First-principles data

When F6LiNaTe in P312, No. 149 is calculated with SevenNet-l3i5 (machine-learned potential) (remark: doubtful: the cell and its end members may not have kept one structure), the energy of mixing from Li2TeF6 and Na2TeF6 in the P312 structure is 26.21 meV/atom.